compound	case	method	remark	result
amorphous InGaZnO4 (a-InGaZnO4)	Zn atom (bonded to 4 O; 3.60 Å from the defect) at an O vacancy holding one H (charge -1; as H on metal; the missing O was bonded to 1 In, 1 Ga and 1 Zn; nearest metals Ga at 1.8 Å, Zn at 2.1 Å, In at 2.6 Å, Zn at 2.7 Å and Zn at 3.3 Å)	LAK on r2SCAN geometries	such values missed their lab check; a learned potential made the glass; it may ionize in a larger cell; metals trap two of the electrons, and in HSE06 such forms are almost never as stable as charge +1; includes a lasting rearrangement of the glass	nuclear quadrupole coupling constant C_Q of ⁶⁷Zn 17.9 MHz
methylated amorphous SiO2 (a model of SiOCH), with 2.8 Si-CH3 and 1.4 OH per nm²	reaction O-[C3H9Si]* + TiBr4 → O-TiBr3* + [C3H9Si]Br at a full inhibitor layer of (dimethylamino)trimethylsilane (bound by SiMe3(NMe2) + H* → SiC3H9* + C2H7N; 0.7 per nm²), 1.45 nm² cell	r2SCAN+rVV10	not checked against measurements; one patch of a glass that a learned potential made; the slab may have a lower form	transition-state energy relative to the separated reactants 1.39 eV; ETS − EIS, with the adsorbed state as initial state (IS) 1.89 eV; energy change of reaction from isolated reactants to adsorbed products -0.21 eV; net reaction energy with reactants and products at infinite separation 0.03 eV